ordered Hf0.5Zr0.5O2 in Pmmn, (010) slab, 5.4-Å-thick slab by HSE06@PBE -> EA 1.52 eV
Si4Ge3C in P-43m, Pb_Ge defect, sublattice concentration 1/12 by MACE-MPA-0 (machine-learned potential) -> energy of substitution 1.02 eV